First-principles data

gaseous Sb(NH2)2 (name: diamidoantimony) was studied in ωB97M-V without VV10//ωB97X-D3(BJ) (remark: not checked against measurements), where its electronic contribution to the mean static polarizability equals 9.56 Å3.

gaseous BCl2(NEt2) (name: dichloro(diethylamino)borane) was studied in ωB97M-V without VV10//ωB97X-D3(BJ) (remark: not checked against measurements), where its electronic contribution to the mean static polarizability equals 14.9 Å3.

Within ωB97M-V without VV10//ωB97X-D3(BJ), gaseous LuBr3 (name: lutetium tribromide) (remark: not checked against measurements) is found to have an electronic contribution to the mean static polarizability of 15.0 Å3.

gaseous GaClI (name: chloroiodogallium) was studied in ωB97M-V without VV10//ωB97X-D3(BJ) (remark: not checked against measurements), where its electronic contribution to the mean static polarizability equals 12.6 Å3.

gaseous H2S2 (name: disulfane) was studied in ωB97M-V without VV10//ωB97X-D3(BJ) (remark: not checked against measurements), where its electronic contribution to the mean static polarizability equals 6.62 Å3.

gaseous MoBr5 (name: molybdenum pentabromide) was studied in ωB97M-V without VV10//ωB97X-D3(BJ) (remark: not checked against measurements), where its electronic contribution to the mean static polarizability equals 24.0 Å3.

gaseous ZnMe(dmp) (name: (3-dimethylaminopropyl)(methyl)zinc) was studied in ωB97M-V without VV10//ωB97X-D3(BJ) (remark: not checked against measurements), where its electronic contribution to the mean static polarizability equals 16.2 Å3.

Within ωB97M-V without VV10//ωB97X-D3(BJ), gaseous BHEt2 (name: diethylborane) (remark: not checked against measurements) is found to have an electronic contribution to the mean static polarizability of 9.89 Å3.

Within ωB97M-V without VV10//ωB97X-D3(BJ), gaseous SnCl4(py) (name: tetrachloro(pyridine)tin) (remark: not checked against measurements) is found to have an electronic contribution to the mean static polarizability of 23.4 Å3.

gaseous TaCl4(NHMe) (name: tetrachloro(methylamido)tantalum) was studied in ωB97M-V without VV10//ωB97X-D3(BJ) (remark: not checked against measurements), where its electronic contribution to the mean static polarizability equals 18.4 Å3.

Within ωB97M-V without VV10//ωB97X-D3(BJ), gaseous MoO2(acac)2 (name: bis(acetylacetonato)dioxomolybdenum) (remark: not checked against measurements) is found to have an electronic contribution to the mean static polarizability of 27.4 Å3.

Within ωB97M-V without VV10//ωB97X-D3(BJ), gaseous Ru(C2H4)(CO)3 (name: tricarbonyl(ethylene)ruthenium) (remark: not checked against measurements) is found to have an electronic contribution to the mean static polarizability of 16.3 Å3.

Within ωB97M-V without VV10//ωB97X-D3(BJ), gaseous Zr(NMe2)(OH)2 (name: (dimethylamido)dihydroxozirconium) (remark: not checked against measurements) is found to have an electronic contribution to the mean static polarizability of 14.7 Å3.

Within ωB97M-V without VV10//ωB97X-D3(BJ), gaseous NbF4Cl (name: chlorotetrafluoroniobium) (remark: not checked against measurements) is found to have an electronic contribution to the mean static polarizability of 8.26 Å3.

Within ωB97M-V without VV10//ωB97X-D3(BJ), gaseous P(vinyl)2 (name: divinylphosphorus) (remark: not checked against measurements) is found to have an electronic contribution to the mean static polarizability of 12.9 Å3.

Within ωB97M-V without VV10//ωB97X-D3(BJ), gaseous Al(CH2tBu)Cl2 (name: dichloro(neopentyl)aluminium) (remark: not checked against measurements) is found to have an electronic contribution to the mean static polarizability of 16.8 Å3.

gaseous GeMe2(OMe)2 (name: dimethoxydimethylgermane) was studied in ωB97M-V without VV10//ωB97X-D3(BJ) (remark: not checked against measurements), where its electronic contribution to the mean static polarizability equals 13.1 Å3.

Within ωB97M-V without VV10//ωB97X-D3(BJ), gaseous SnF2(OH) (name: difluoro(hydroxo)tin) (remark: not checked against measurements) is found to have an electronic contribution to the mean static polarizability of 6.41 Å3.

Within ωB97M-V without VV10//ωB97X-D3(BJ), gaseous SiH(CF3) (name: hydrido(trifluoromethyl)silicon) (remark: not checked against measurements) is found to have an electronic contribution to the mean static polarizability of 7.04 Å3.

gaseous ZrPhCl3 (name: trichloro(phenyl)zirconium) was studied in ωB97M-V without VV10//ωB97X-D3(BJ) (remark: not checked against measurements), where its electronic contribution to the mean static polarizability equals 23.2 Å3.

Within ωB97M-V without VV10//ωB97X-D3(BJ), gaseous HCO (name: formyl radical) (remark: not checked against measurements) is found to have an electronic contribution to the mean static polarizability of 2.59 Å3.

Within ωB97M-V without VV10//ωB97X-D3(BJ), gaseous BCl2(OPh) (name: dichloro(phenoxy)borane) (remark: not checked against measurements) is found to have an electronic contribution to the mean static polarizability of 16.8 Å3.

Within ωB97M-V without VV10//ωB97X-D3(BJ), gaseous As2H4 (name: diarsane) (remark: not checked against measurements) is found to have an electronic contribution to the mean static polarizability of 10.5 Å3.

gaseous SiF2(NiPr2) (name: (diisopropylamido)difluorosilicon) was studied in ωB97M-V without VV10//ωB97X-D3(BJ) (remark: not checked against measurements), where its electronic contribution to the mean static polarizability equals 16.4 Å3.

gaseous CoF(CO)3 (name: tricarbonylfluorocobalt) was studied in ωB97M-V without VV10//ωB97X-D3(BJ) (remark: not checked against measurements; a ground state's spin is unsure), where its electronic contribution to the mean static polarizability equals 10.5 Å3.

Within ωB97M-V without VV10//ωB97X-D3(BJ), gaseous GeCl4(NHMe2) (name: tetrachloro(dimethylamine)germanium) (remark: not checked against measurements) is found to have an electronic contribution to the mean static polarizability of 18.0 Å3.

gaseous GaCl3(NMe3) (name: trichloro(trimethylamine)gallium) was studied in ωB97M-V without VV10//ωB97X-D3(BJ) (remark: not checked against measurements), where its electronic contribution to the mean static polarizability equals 16.9 Å3.

Within ωB97M-V without VV10//ωB97X-D3(BJ), gaseous Hf(NEtMe) (name: (ethylmethylamido)hafnium) (remark: not checked against measurements) is found to have an electronic contribution to the mean static polarizability of 20.6 Å3.

gaseous GaH2Cl (name: chlorodihydridogallium) was studied in ωB97M-V without VV10//ωB97X-D3(BJ) (remark: not checked against measurements), where its electronic contribution to the mean static polarizability equals 6.57 Å3.

gaseous AlCl2(NMe3) (name: dichloro(trimethylamine)aluminium) was studied in ωB97M-V without VV10//ωB97X-D3(BJ) (remark: not checked against measurements), where its electronic contribution to the mean static polarizability equals 16.2 Å3.

gaseous Rh(C2H4)(CO) (name: carbonyl(ethylene)rhodium) was studied in ωB97M-V without VV10//ωB97X-D3(BJ) (remark: not checked against measurements), where its electronic contribution to the mean static polarizability equals 11.7 Å3.

Within ωB97M-V without VV10//ωB97X-D3(BJ), gaseous Ti(CF3)(OMe)3 (name: trimethoxo(trifluoromethyl)titanium) (remark: not checked against measurements) is found to have an electronic contribution to the mean static polarizability of 16.2 Å3.